DFT results

formula  space group  system  functional  remark  substitutional energy [eV]
L11 PtCu  R-3m  Al substituting for Cu, 1 in 16  HSE  doubtful: it includes the strain energy of another functional's geometry  -1.95
Nb2Mn3Pt  R-3m  Au substituting for Pt, 1 in 4  GGA-PBEsol  -  1.39
TiPtS2Se2  Pm  I substituting for Se (next to 1 Pt and 2 Ti), 1 in 8  r²SCAN  doubtful: it includes the strain energy of another functional's geometry  0.36
TaCoCuAl  F-43m  Mn substituting for Co, 1 in 8  PET-OMat-S (machine-learned potential)  -  0.42